Computed values

compound	symmetry	case	theory	result
Zr2V3Al	R-3m, no. 166	-	vdW-DF-cx	density of states N(E) averaged over approximately EF ± 0.4 eV 1.508 states/eV per atom; isotropic shear modulus μ (Hill approximation) 44.04 GPa; E_VRH 119.7 GPa; elastic modulus C11 190.0 GPa; elastic modulus C12 128.3 GPa; elastic modulus C13 98.67 GPa
Cu6Zn5Al (0 1 0) surface	Cmmm, no. 65	film thickness 18.9 Å	GGA-PBEsol	surface formation energy 1.4 J/m2